Calculations on GeSiSn2 (#156) with PBE+D3 (remark: doubtful: it includes the strain energy of another functional's geometry) yield a heat of formation of 0.14 eV/atom.